Computed values

Formula	Symmetry	Functional	Result
C₇H₉BrClNO₄	P1̄	r2SCAN+rVV10	C11 18.8 GPa; C12 9.9 GPa; C13 12.2 GPa; C22 18.4 GPa; C23 10.9 GPa; C33 25.2 GPa
AgGa5Al4	C2/m	DFT (r2SCAN)	C11 112 GPa; C12 42.8 GPa; C13 54.6 GPa; C22 103 GPa; C23 52.3 GPa; C33 69.8 GPa
Ca4Al2N	I41/amd	DFT (r2SCAN)	C11 102 GPa; C12 27.0 GPa; C13 28.7 GPa; C33 76.0 GPa; C44 41.9 GPa; C66 45.0 GPa
LaNiGa₂	Cmcm	DFT (r2SCAN)	C44 36.9 GPa; C55 72.2 GPa; C66 21.2 GPa
Sr2LaYS4	P2/m	r2SCAN+rVV10	C46 23.5 GPa
Cu₄Ga₃AlSe₈	P1	DFT (r2SCAN)	C24 11.4 GPa; C25 0.0 GPa; C26 0.0 GPa; C34 -11.6 GPa; C35 0.0 GPa; C36 0.0 GPa
AgS₂	Cc	DFT (r2SCAN)	C46 -5.8 GPa
InSbF₄	P2₁/c	r2SCAN+rVV10	C44 6.4 GPa; C55 7.9 GPa; C66 3.7 GPa; C15 -2.0 GPa; C25 -6.5 GPa; C35 1.3 GPa
ScPSe2S2	P-1	r2SCAN+rVV10	C45 -0.9 GPa; C46 -1.9 GPa; C56 3.6 GPa
Co₂B₂O₅	P1̄	r2SCAN+U	C11 170 GPa; C12 97.9 GPa; C13 107 GPa; C22 268 GPa; C23 121 GPa; C33 260 GPa
Mn₃TeO₈	Cmc2₁	r2SCAN+U	C11 236 GPa; C12 75.2 GPa; C13 79.7 GPa; C22 198 GPa; C23 70.6 GPa; C33 213 GPa
Sr₂Ga₃Sn	Fmmm	DFT (r2SCAN)	C44 26.1 GPa; C55 47.9 GPa; C66 27.5 GPa
SrNiP₂O₇	P2₁/c	r2SCAN+U	C44 38.0 GPa; C55 48.3 GPa; C66 51.7 GPa; C15 -17.1 GPa; C25 -13.4 GPa; C35 -0.1 GPa
Ca₄SeS₃	P2/c	DFT (r2SCAN)	C11 111 GPa; C12 29.4 GPa; C13 35.8 GPa; C22 111 GPa; C23 35.9 GPa; C33 105 GPa
BaMg₁₁Zn	C2/m	DFT (r2SCAN)	C46 0.5 GPa
YHf3N4	P63/mmc	DFT (r2SCAN)	C11 454 GPa; C12 132 GPa; C13 141 GPa; C33 448 GPa; C44 171 GPa